{"formula": "InSn", "sg": "#187", "case": "superlattice, 1/1 stacking", "xc": "PET-OMAD-S (machine-learned potential)", "average volume per atom [A^3/atom]": 26}